Calculated properties

| formula | system | functional | remark | result |
|---|---|---|---|---|
| In vacancy decorated with 2 H atoms near the amorphous HfO₂/amorphous In₃GaZn₂O₈ interface | 3.2 Å deep in a-In₃GaZn₂O₈, measured from interface 1 | HSE06 hybrid DFT | one site in one model; the glass itself may hold the carrier; includes a wider rearrangement of the stack; this method missed its lab check | defect level (+3/+2) above EV of a-In₃GaZn₂O₈ 0.34 eV |
| near-interface oxygen vacancy in a-Al₂O₃/a-In₃GaZn₂O₈ | within a-Al₂O₃, 4.2 Å beyond interface 2, first shell of 3 Al | TASK | one site in one model; one charge is only metastable; not converged with the cell's size; an unsure charge correction; a lower structure may be missing; the same calculation in HSE06 missed its lab check | defect level (+2/+1) above EV of a-In₃GaZn₂O₈ 3.45 eV; defect level (+2/0) above EV of a-In₃GaZn₂O₈ 3.15 eV |